Simulation summary

| crystal | case | method | remark | site-averaged oxygen 1s core-electron binding energy shift (ΔCEBE) for the 4 sites bonded to 1 gallium and 2 zinc atoms, relative to the oxygen mean in the defect-free film [eV] | site-averaged oxygen 1s core-electron binding energy shift (ΔCEBE) for the 3 sites bonded to 2 indium and 1 gallium atoms, relative to the oxygen mean in the defect-free film [eV] | site-averaged oxygen 1s core-electron binding energy shift (ΔCEBE) for the 7 sites bonded to 2 indium and 2 zinc atoms, relative to the oxygen mean in the defect-free film [eV] | site-averaged oxygen 1s core-electron binding energy shift (ΔCEBE) for the 6 sites bonded to 1 indium and 2 gallium atoms, relative to the oxygen mean in the defect-free film [eV] | ΔEB(O 1s) relative to the O average in the defect-free film (mean of the 13 sites coordinated to 1 In, 1 Ga and 1 Zn) [eV] | ΔEB(O 1s) relative to the O average in the defect-free film (mean of the 3 sites coordinated to 1 In, 1 Ga and 2 Zn) [eV] |
|---|---|---|---|---|---|---|---|---|---|
| underdense amorphous InGaZnO4 of density 5.24 g/cm³ | random atom, non-defective | HSE06 ΔSCF on r²SCAN geometries | not checked against measurements; a learned potential made the glass | -0.07 | -0.04 | -0.24 | 0.31 | -0.15 | 0.21 |